Al3Ca2 (space group R-3m, rhombohedral) was studied in r²SCAN, where its cell volume per atom equals 24 A^3/atom. InBa3N (space group Amm2, orthorhombic) was studied in r²SCAN, where its E_form equals -0.5 eV/atom. Within r²SCAN, AlZn3Zr2 (space group R-3m, rhombohedral) is found to have a max. atomic moment of 0.54 Bohr magnetons, a μ0M of 0.00 T, a spin polarization ratio at the Fermi energy (absolute value) of 0.00 % and an energy change from FM to the most stable non-FM ordering of -5 meV per magnetic atom. Within r2SCANh, langasite-type NbGa3Ba3Si2O14 is found to have a theoretical VBM–CBM gap of 5.0 eV. Within r²SCAN, Al2GaN3 (space group Cm, monoclinic) is found to have a κ_lat along the highest-conductivity axis (T = 300 K, r²SCAN) of 156.20 W m-1 K-1. Ba4ZrO6 (space group R-3c) was studied in r2SCAN0, of the electrons alone, at long wavelengths, where its optical anisotropy Δn equals 0.044 and its refractive index equals 1.915. the (30-1) ordered Cd0.5Zn0.5Te0.75Se0.25 surface (space group C2, monoclinic) was studied in r²SCAN, where its surface formation energy equals 0.3 J m-2. Within r²SCAN, the (112) surface of In2AlSb3 (space group I-4m2) is found to have a surface formation energy of 0.6 J m-2. InAuCa2 (space group P4/mmm, tetragonal) was studied in r²SCAN, where its total magnetic moment per atom equals 0.0 μB per atom. ordered Mg0.25Zn0.75Se (space group I-42m, tetragonal) was studied in ensemble Monte Carlo (on r2SCAN's valleys corrected by HSE06), where its mean electron velocity over the first 50 nm of travel (E = 20 kV/cm) equals 0.86 10⁷ cm/s and its electron drift velocity at 20 kV/cm equals 1.084 10⁷ cm/s. LaRhSe3 (space group Pnma) (temperature: 600, bands: hse06, doping: 19) was studied in Boltzmann transport at a constant relaxation time (r2SCAN's bands fitted to HSE06's, with spin-orbit coupling), where its CRTA Seebeck coefficient α at 600 K for 10¹⁹ cm⁻³ electron doping equals -490 uV/K, its conductivity mass of electrons (n = 10¹⁹ cm⁻³, T = 600 K) equals 0.74 mₑ, its n-type complexity factor Nv*K* at 600 K and n = 10¹⁹ cm⁻³ equals 5.4, its maximum n-type power factor at 600 K (τ = 10 fs) equals 46.9 μW/(cm K²), its (S²σ)_max for electron doping along the highest-PF axis (CRTA, τ = 10 fs, T = 600 K) equals 68.7 μW/(cm K²) and its best-to-worst-axis S²σ ratio at 600 K, at the electron concentration that maximises the best-axis S²σ equals 2.3. Within r²SCAN, BaGe2P2 (space group P42mc, tetragonal) is found to have an E_form of -0.6 eV/atom. Within r2SCAN+U, 1T-NiLi2O2 is found to have an E_form of -1.7 eV/atom. TiCr3N4 (space group Pm-3m, cubic) was studied in r2SCAN, from the optical spectrum, where its Drude plasma frequency equals 4.39 eV. Within DD-RSH-CAM with spin-orbit coupling, AlGaMgTe4 (space group I-4, tetragonal) is found to have a theoretical VBM–CBM gap of 2.3 eV. Ta2ZrN (space group I4/mmm, tetragonal) (spin-orbit: if heavy) was studied in the Boltzmann equation for a metal (r2SCAN, scaled by Ziman's formula, with PBEsol's spin-orbit correction), where its phonon-limited resistivity at 77 K from the Ziman formula (r2SCAN, including any spin-orbit correction) equals 3.97 μΩ-cm.